DFT results

optB88-vdW//rev-vdW-DF2 run on cyclo[CCHCH2CHCHCHCHCH]* dissociating to cyclo[CCCH2CHCHCHCHCH]* + H* on the θ-phase CuAl2(101) surface with Al/Cu termination (remark: the same calculation in rev-vdW-DF2 missed its lab check) finished: Ea from the adsorbed reactant = 1.16 eV
r²SCAN run on 3C-silicon carbide, Ag substitutional on Si, total spin moment of 2 μB in the +1 charge state and 3 μB in the 0 charge state finished: mass-weighted atomic displacement between the relaxed +1 and 0 charge states = 0.46 amu^½ Å, maximum ionic displacement between the +1 and 0 charge states = 0.03 Å
RPBE//r²SCAN+rVV10 run on initially bare bixbyite In2O3(111), after adsorbing 6.8 H per nm², removal of one surface atom as H2O(g), 1.78 nm² cell (remark: not checked against measurements; a rebuilt layer, which a real surface needn't reach; an upper bound; electrons probably enter the slab's conduction band, so it's sensitive to the cell and method) finished: E_rem, lowest value among the sites found, any ligands sourced from the surface = 0.59 eV
LAK on r²SCAN geometries run on amorphous In-Ga-Zn-O (In:Ga:Zn = 2:1:2), O atom (bonded to 1 In and 2 Zn; 2.83 Å from the defect) at an O vacancy holding one H (charge -1; as H on metal; the missing O was bonded to 2 In and 1 Ga; nearest metals Ga at 1.6 Å, In at 1.6 Å, In at 2.8 Å, Ga at 3.2 Å and Zn at 3.5 Å) (remark: such values missed their lab check; a learned potential made the glass; it may ionize in a larger cell; metals trap two of the electrons, and in HSE06 such forms are almost never as stable as charge +1) finished: NQCC C_Q for ¹⁷O = -2.98 MHz
HSE06 run on monoclinic hafnium oxide, Sr substitutional on Hf, charge -1, spin 1/2, about C1 symmetry, nucleus: Hf with 7 O at 2.04 to 2.21 Å, 3.09 Å from the atom with the most spin (remark: this charge is never the stable one; the isotropic part lacks core polarization) finished: ¹⁷⁷Hf HFC principal value Aii (lowest in magnitude) = -6.35 MHz, ¹⁷⁷Hf principal hyperfine coupling constant (middle by magnitude) = -6.43 MHz, principal component of A(¹⁷⁷Hf) with the largest absolute value = -7.27 MHz
B3LYP-D4/C-PCM run on second intermediate in the aqueous cleavage of the Si-N bond of Si(NH2)F2-NHSiH3 (a cluster model of silicon nitride) by HF with H3PO4, 3 further explicit waters, etchant at 1 mol/L, its parts already together, associative path; at this point: adduct finished: Si–N distance to the leaving group = 1.823 Å, internuclear separation R(Si–O) of the new bond = 1.839 Å, angle between the newly formed bond and the leaving-group bond = 93 deg
r²SCAN with HSE06 band edges run on tetragonal perovskite barium titanate, Ag substitutional on Ti (remark: the perfect host is probably unstable at 0 K; such peaks were too low in GaN) finished: peak emission energy Eem for hole capture at charge -3 (if radiative) = 1.20 eV
RPBE on r²SCAN+rVV10 geometries run on (0001)-oriented wurtzite Al0.67Sc0.33N between shorted (110)-oriented molybdenum electrodes, 8 cation planes thick, ordered alloy with zigzag chains of the rarer cation, bcc Mo strained to fit the film, abrupt single-domain model, with Hf in place of all the outermost cations at its top interface (remark: not checked against measurements; such voltages were far off in lab checks, mostly with the wrong sign) finished: top-minus-bottom electron barrier asymmetry at D = 0, expressed as a voltage = -0.17 V
r²SCAN ΔSCF on r²SCAN+rVV10 geometries run on AlN(10-10) with one NH2 adsorbed at each top-layer Al site and one H at each top-layer N site, Cl atom (bonded to B; accepting an H bond from N; one of 2 alike) of intact adsorbed BCl3, adsorption density 1.08 nm⁻² (remark: not checked against measurements) finished: Cl 2p3/2 binding energy shift relative to Cl bonded to B in gas-phase BCl3 = -3.49 eV, initial-state contribution to the Cl 2p3/2 core-level shift relative to Cl bonded to B in gas-phase BCl3 = -2.08 eV, Cl 2p3/2 BE shift due to final-state effects, referenced to Cl bound to B in BCl3 vapor = -1.41 eV
PBE0-D3(BJ)//ωB97X-D3(BJ) run on gas-phase protolysis WHCp2I + HI → WCp2I2 + H2 (remark: the same calculation in ωB97M-V missed its lab check on activation energies) finished: ΔH‡(298 K) relative to separated reactants on the singlet surface = 109.3 kJ mol⁻¹
rev-vdW-DF2 run on Ti(CH3)Cl3* → Ti(CH2)Cl3* + H* on Al-terminated Al3Ti(110) with 17.1 Al/nm² preadsorbed, slab cell with a surface area of 1.4 nm² (remark: this method missed its lab check on clean surfaces' barriers; the clean surface was searched harder than the layer; DFT didn't follow the whole path) finished: difference in gas-referenced transition-state energy between the covered and clean surfaces (covered − clean) = 0.76 eV
ωB97M-V/C-PCM//B3LYP-D4 run on the aqueous cleavage of the Si-O bond of Si(OH)3-OB(OH)3⁻ (a cluster model of borosilicate glass) by HF with H3PO4, 3 further explicit waters, etchant at 1 mol/L, its parts already together, associative path (remark: this method missed its lab check; in ωB97M-V/SMD it lies below a neighboring minimum, so is no barrier from that side) finished: Gibbs free energy of the second transition state (H transfer) relative to the separated reactants at 25 °C = -4.5 kJ mol⁻¹
r²SCAN run on Ir (iridium) in #225, free-standing 3.11 nm thick (111) film, 14 layers of atoms, upper face decorated with ordered nitrogen adatoms at an areal density of 7.8 nm⁻² (remark: the adsorbed layer is unstable against desorbing as molecules) finished: optimized spacing between layers 1 and 2, counted from the top surface = 2.291 Å, optimized spacing between layers 2 and 3, counted from the top surface = 2.201 Å, optimized spacing between layers 3 and 4, counted from the top surface = 2.233 Å
PBEsol at r²SCAN's lattice run on GaP (gallium phosphide), pair made of a N substitutional on P and a H interstitial defect, charge 0, C3v symmetry, local vibrational mode: the 3rd highest of 4, 2-fold degenerate finished: harmonic vibrational frequency (64-site supercell, single k-point) = 463 cm⁻¹
DD-PBE0 on HSE06 geometries run on hexagonal La2O3 in P-3m1, N on O's site next to Zr on La's site, charge +1, spin 1/2, on the O site with 6 La at a mean 2.73 Å, about C1 symmetry, nucleus: La with 7 O at 2.35 to 2.79 Å, 4.85 Å from the atom with the most spin (remark: this charge is never the stable one; the isotropic part lacks core polarization) finished: ¹³⁹La isotropic hyperfine coupling constant = 9.82 MHz, ¹³⁹La dipolar hyperfine term A_dip (A∥ = A_iso + 2A_dip) = 1.48 MHz
RPBE run on C diffusion along the Σ5 (310)[001] symmetric tilt grain boundary in bcc W (remark: the same calculation in r2SCAN missed its lab check) finished: relative stability of substitutional C (energy above the lowest-energy C state there) = 2.40 eV, interstitial carbon energy relative to the most stable carbon state there = 0.00 eV